DFT results

amorphous In-Ga-Zn oxide (In:Ga:Zn = 2:2:1), O atom (bonded to 1 In and 2 Ga at 1.87 to 2.16 Å), defect-free, quenched sample 1
functional: r²SCAN with semicore states
remark: such values missed their lab check; a learned potential made the glass
¹⁷O quadrupole coupling constant (C_Q): 5.66 MHz

a Ga dangling bond (backed by two As and one O) near the interface of Al2O3 on cation-terminated In0.5Ga0.5As(001), 0.5 Å into the In0.5Ga0.5As from interface 2, the lower cation-terminated (001) face of In0.5Ga0.5As against Al2O3, total charge 0, reaction: Ga-H + H2O → Ga-OH + H2
functional: r2SCAN
remark: one path at one site in one model; an end point may not be fully relaxed; the path dips below its end; the products have a lower arrangement; not checked against measurements
E_final − [E(isolated neutral passivated site) + E(H2O, gas)]: -0.20 eV

TiI4* + AlCl3* ⟶ AlCl3I* + TiI3* step at the Al-terminated γ-TiAl (110) slab
functional: RPBE//rev-vdW-DF2
remark: this method puts whole depositions too far uphill; may include the slab's own magnetism; an adsorbed state has a lower form, perhaps behind a barrier
ΔEr (each adsorbed species calculated separately): -0.58 eV

a shorted capacitor of wurtzite Al0.75Sc0.25N (0001) between W(110) electrodes, 8 cation planes thick, ordered alloy with zigzag chains of the rarer cation, bcc W strained to fit the film, abrupt single-domain model
functional: r²SCAN+rVV10
remark: not checked against measurements
lower principal epitaxial strain of the electrode on the film (tensile positive): -6.7 %
upper principal value of the electrode's lattice-mismatch strain when fitted to the film (positive if stretched): -0.5 %

titanium adatom on copper (110)
functional: PBEsol
remark: the same calculation in r2SCAN+rVV10 missed its lab check on metal adatoms; the adatom is metastable, as it's lower once it enters or rearranges the surface
adatom adsorption energy E_ads (gas-phase atom as zero, negative if bound): -4.639 eV

underdense amorphous InGaZnO4 of density 5.53 g/cm³, O atom (neighbours In at 2.03 Å (which has 5 O), In at 2.09 Å (6 O), In at 2.16 Å (4 O); 3.35 Å from the defect) at an O vacancy (charge 0; the missing O was bonded to 3 In and 1 Ga; nearest metals In at 1.7 Å, Ga at 1.8 Å, In at 2.4 Å, In at 2.6 Å and Zn at 3.3 Å)
functional: r²SCAN with half a core hole
remark: such values missed their lab check; a learned potential made the glass
O K-edge absorption onset shift relative to the same atom without the defect: -0.27 eV
O K-edge XANES centroid shift (same atom, with defect minus without): 0.07 eV

wurtzite gallium nitride, oxygen substituting for nitrogen complexed with fluorine in an interstitial position, charge +1, spin 1/2, about C1 symmetry, nucleus: Ga with 4 N at 1.89 to 1.95 Å, 1.89 Å from the atom with the most spin
functional: HSE06
remark: this charge is never the stable one
⁶⁹Ga nuclear quadrupole coupling eQV_zz/h: 17.0 MHz
quadrupolar asymmetry parameter ηQ: 0.43
site spin magnetisation (Voronoi-cell integration): -0.004 electrons
Ns↑ − Ns↓ in the atom's PAW sphere: -0.006 electrons
atomic p spin population ρp (PAW sphere): -0.010 electrons
d-projected spin magnetization within the atom's PAW sphere: 0.011 electrons

interstitial H in amorphous Ga-Zn oxide (Ga:Zn = 1:1), 162-atom sample no. 3
functional: HSE06 (relaxed in HSE06)
remark: a learned potential made the glass; not checked against measurements; the RPA puts such levels lower in energy
position of the (+1/-1) defect level below the bottom of the conduction band (energetically most favourable site for each charge, hydride centres only at -1): -0.03 eV
E_CBM − ε(+1/-1), each charge state in its own ground-state site: -0.03 eV

reaction Al(EtCp)* → Al* + (EtCp)* on Al-terminated RuAl(100)
functional: rev-vdW-DF2
remark: DFT didn't follow the whole path
TS Al···C distance (bond cleavage): 2.86 Å
ν_imag of the transition state (magnitude, slab frozen): 57 1/cm
q_ads(TS), net Bader charge: -2.06 e
ZPE correction to Ea,fwd: -0.12 eV

dissociative electron attachment to gas-phase ReCl4 yielding Cl⁻ and ReCl3
functional: r²SCAN-D4//ωB97X-D3(BJ)
remark: not checked against measurements
0 K thermochemical limit for the reaction: -0.11 eV

an adatom of Hf on free-standing monolayer 2H-WS2
functional: HSE06
remark: the same atoms are lower as another defect; not checked against measurements
neutral formation energy referenced to hcp Hf: 4.68 eV

antipolar orthorhombic (Pbca) ZrO2 with Sc on 6.25% of the cation sites and compensating vacancies on 1.56% of the O sites, clamped to the polar phase's (001) plane at -2% biaxial strain, in its own lowest orientation, one quasi-random Zr30Sc2O63 cell
functional: r²SCAN+rVV10
volume per cation site: 33.64 Å^3
mean in-plane stress (tensile positive): -0.2 GPa

Ta (Im-3m), Nb on Ta's site
functional: r2SCAN
Ω_rel (supercell size: 216 sites): 0.0 Å^3
distance from the point-defect atom to the closest tantalum atom: 2.85 Å
net atomic charge of the Nb defect atom from Bader analysis: 0.16 e

Al3Ni5 (Cmmm), nickel vacancy, Ni 2a site, a < b
functional: r²SCAN + dilute-defect thermodynamics
remark: not checked against measurements
effective energy of formation of the defect at low temperature, stoichiometric crystal: 1.44 eV

otherwise H-covered Si(001)-2×1 with rebonded SB steps, reaction SbCl3(g) → SbCl2* + Cl* (dissociative adsorption) at two neighbouring rebonded atoms at a step's foot (bare Si and bare Si), 4.73 nm² cell
functional: r²SCAN+rVV10
ΔE_ZPE of the product state, referenced to the separated reactants: 0.04 eV

organosilicate glass (SiCOH) with CH3/Si = 1/3 (Si30C10O55H30 model), one HF molecule, at rest in the deepest energy well of a single cell, centered 2.34 Å from the closest atom of the undisturbed matrix, with a closest contact of 1.63 Å between H and O
functional: r²SCAN+rVV10
remark: the glass is a bond-switching model
Bader charge q_mol of the molecule: -0.05 e
guest molecule bond length: 0.958 Å
max. glass-atom displacement: 0.11 Å
strain energy E_strain of the host glass: 0.06 eV

AlN(10-10), with one NH2 on each top Al and one H on each top N, band of the symmetric C-H stretch of CH3 bonded to Si (3 modes per cell) at the reacting site after the step N-H* + SiMe3(NMe2) → N-SiMe3* + HNMe2, 0.9 nm² cell
functional: rev-vdW-DF2
remark: not checked against measurements; the product may have lower forms
IR band intensity per simulation cell (electric field along the surface normal): 4.3 km/mol

zinc-blende ZnS(110), with one H2S for each top Zn, a third of them split into SH and H, Mo atom (in ClMoO2; bonded to 2 O and Cl, and to S of the surface) of the adsorbed product of the step S-H* + MoO2Cl2 → S-MoO2Cl* + HCl, adsorbed at an areal density of 0.82/nm²
functional: HSE06 ΔSCF on r²SCAN+rVV10 geometries
remark: its lab check passed, but had no case like this; the surface is metastable, as it has a lower form; its calibration, in a metal, may not carry over; the product may have lower forms; less sure, as electrons probably drifted into a level that the hole pulls down; functionals disagree widely; less sure for a transition metal in a compound
Mo 3d5/2 core-level binding energy (CLBE, from the surface's pre-adsorption vacuum level, aligned to one measured peak): 237.08 eV

the gas-phase dissociation MoSCl4⁻ → MoSCl3 + Cl⁻
functional: ωB97M-V//ωB97X-D3(BJ)
remark: not checked against measurements
dissociation energy at 0 K: 2.68 eV

ordered Hf0.5Zr0.5O2 (Pc), fluorine substituting for oxygen complexed with nitrogen substituting for oxygen, polar orthorhombic phase, Hf and Zr in alternate (001) planes, charge +2, at a 3-fold site of O, C1 symmetry, local vibrational mode: the only one
functional: r2SCAN
remark: the structure may be metastable in r2SCAN; may lie within the host's longitudinal optical band
mode kinetic energy fraction on the defect N: 0.40
fraction of the mode's kinetic energy on one O atom 1.55 Å from the defect N atom: 0.30

H adsorbed on clean W(110), coverage 10.6 nm⁻², reaction H(g) → H(surface), cell area 0.85 nm²
functional: r²SCAN+rVV10
remark: this method missed its lab check
average ΔE of reaction over the coverage range from zero to the present coverage: -3.18 eV

single Hf atom on unsupported graphene with a six-carbon hole (one ring) functionalized with H, one per rim atom on all 6 rim atoms
functional: r²SCAN+rVV10
remark: this method missed its lab check
saddle-point energy for permeation relative to the free atom: -1.53 eV
relative energy of the pass-through transition state (zero: Hf atom in its bulk): 5.15 eV
energy at the through-sheet saddle point with respect to an adatom on the defect-free sheet: 0.11 eV

gaseous CoHF2, name: difluorohydridocobalt
functional: ωB97X-D3(BJ)
Hirshfeld charge of the cobalt atom: 0.50 e
Hirshfeld charge of the hydrogen atom: 0.05 e
Hirshfeld atomic charge of each F: -0.27 e
Hirshfeld Nα − Nβ for the Co atom: 1.97
Hirshfeld Nα − Nβ for the H atom: -0.14
Hirshfeld spin population on each F atom: 0.09

bare cobalt(0001), reaction [C5H7O2]* + HfCl4 → Cl* + [C5H7O2]HfCl3* at a full inhibitor layer of acetylacetone (enol) (bound by Hacac → C5H7O2* + ½ H2; 2.7 per nm²), less one molecule per cell,, cell footprint 1.47 nm², gas pressure set to 10 Pa
functional: transition-state theory on rev-vdW-DF2//r²SCAN+rVV10
remark: not checked against measurements; a higher saddle may lie on the way; from a constrained structure, not a true saddle; with estimated vibrations
Arrhenius Ea of the reaction from the adsorbed state at 250 °C: 0.08 eV
common logarithm of the forward reaction rate coefficient (per second, from the adsorbed state) at 250 °C: 12.3
log10 of the gross forward rate per site in s⁻¹ at 250 °C, not corrected for the reverse reaction: 4.1